[SevenNet-l3i5 (machine-learned potential)] CdO (100) (P4₂/mnm, No. 136), 6.1 Å film: surface energy γ = 0.4 J m-2 [experiment: CdO (Fm-3m): mean surface energy 0.5 J/m² (rough surface enthalpy from heat of dissolution of powder, heat of solution calorimetry)]
[GGA-PBEsol] rock-salt InN (Fm-3m), (110) surface, 9.9 Å film: surface energy γ = 1.7 J m-2
[r2SCAN+D3(BJ)-ATM] Cu2GaAlO4 (P-3m1), (11-20) surface, 5.9 Å film: surface energy γ = 1.4 J m-2
[GGA-PBEsol] WCo (112̄0) (P6̄m2, No. 187), 4.0 Å film: surface energy γ = 3.0 J m-2
[SCAN] LiGaO2 (Pna21), (100) surface, 8.1 Å film (remark: doubtful: it includes the strain energy of another functional's geometry): surface energy γ = 1.5 J m-2
[GGA-PBE] HfPtSi (010) (Pnma, No. 62), 5.8 Å film (remark: doubtful: it includes the strain energy of another functional's geometry): surface energy γ = 2.3 J m-2
[PET-OMat-S (machine-learned potential)] RhNiAl₂ (110) (P4/mmm, No. 123), 6.3 Å film: surface energy γ = 1.6 J m-2
[PET-OMat-S (machine-learned potential)] YScInN₃ (010) (Imm2, No. 44), 7.1 Å film: surface energy γ = 0.9 J m-2
[r²SCAN] arsenopyrite-type CoSb₂ (001), 5.8 Å film (remark: doubtful: it includes the strain energy of another functional's geometry): surface energy γ = 0.8 J m-2
[MACE-MPA-0+D3(BJ) (machine-learned potential)] In4GaAs5 (R3m), (11-20) surface, 4.2 Å film: surface energy γ = 0.6 J m-2
[RPBE] Sc₂AlN₃ (010) (C2/c, No. 15), 9.3 Å film (remark: doubtful: it includes the strain energy of another functional's geometry): surface energy γ = 2.4 J m-2
[MACE-MPA-0 (machine-learned potential)] ordered CoGe₀.₅Si₀.₅ (100) (P2₁, No. 4), 4.5 Å film: surface energy γ = 1.4 J m-2
[GGA-PBEsol] La₃SiI₅ (001) (P1̄, No. 2), 9.1 Å film: surface energy γ = 0.1 J m-2
[GGA-PBE] Tc (Fm-3m), (001) surface, 3.9 Å film: surface energy γ = 2.8 J m-2
[PET-MAD-S 1.6 (machine-learned potential)] tetragonal WSi2 (I4/mmm), (001) surface, 3.9 Å film: surface energy γ = 2.1 J m-2
[PET-MAD-S 1.6 (machine-learned potential)] NaZnSb (P4/nmm), (100) surface, 4.4 Å film: surface energy γ = 0.4 J m-2
[GGA-PBE] NbW2 (Fmmm), (010) surface, 11.4 Å film: surface energy γ = 2.9 J m-2
[GGA-PBE] TaRu₂Al (110) (P4/mmm, No. 123), 6.6 Å film: surface energy γ = 2.4 J m-2
[DFT-LDA] Pd (Fm-3m), (111) surface, 9.0 Å film (remark: doubtful: it includes the strain energy of another functional's geometry): surface energy γ = 1.9 J m-2 [experiment: Pd (fcc, Fm-3m): mean surface energy 2.1 J/m²]
[DFT-LDA] Pt₂NiCuAl₅ (112̄0) (P3m1, No. 156), 8.1 Å film (remark: doubtful: it includes the strain energy of another functional's geometry): surface energy γ = 1.5 J m-2
[PET-OMAD-S (machine-learned potential)] ordered Ga₀.₆Al₀.₄Sb (100) (Imm2, No. 44), 4.3 Å film: surface energy γ = 0.5 J m-2
[PBE+D3(BJ)] rock-salt CsCl (001), 10.3 Å film (remark: doubtful: it includes the strain energy of another functional's geometry): surface energy γ = 0.2 J m-2
[DFT-LDA] MnZnSe₂ (112̄0) (P3m1, No. 156), 6.1 Å film (remark: doubtful: it includes the strain energy of another functional's geometry): surface energy γ = 0.5 J m-2
[r²SCAN] delta1-MoN (112̄0), 5.7 Å film (remark: doubtful: it includes the strain energy of another functional's geometry): surface energy γ = 2.0 J m-2
[DFT-LDA] NaCl-type CsI (110), 13.5 Å film (remark: doubtful: it includes the strain energy of another functional's geometry): surface energy γ = 0.2 J m-2
[SCAN] beta-Si₃N₄ (0001), 7.3 Å film (remark: doubtful: it includes the strain energy of another functional's geometry): surface energy γ = 3.1 J m-2 [experiment: Si3N4 (phase not stated): mean surface energy 1.8 J/m² (clean powder surface)]
[rev-vdW-DF2] orthorhombic PtSi (Pnma), (100) surface, 8.4 Å film (remark: doubtful: it includes the strain energy of another functional's geometry): surface energy γ = 1.8 J m-2
[GGA-PBEsol] tetragonal IrV (110), 5.8 Å film: surface energy γ = 3.3 J m-2
[GGA-PBEsol] TaInSe₂ (112̄0) (P6̄m2, No. 187), 5.1 Å film: surface energy γ = 1.0 J m-2
[PET-OMAD-S (machine-learned potential)] In₃NPSb (112̄0) (P3m1, No. 156), 8.1 Å film: surface energy γ = 0.3 J m-2
[PET-MAD-S 1.6 (machine-learned potential)] MoRuN₂ (100) (Pnnm, No. 58), 4.9 Å film: surface energy γ = 0.9 J m-2
[MACE-MPA-0 (machine-learned potential)] Fe₂AsI (112̄0) (P6̄m2, No. 187), 5.6 Å film: surface energy γ = 0.2 J m-2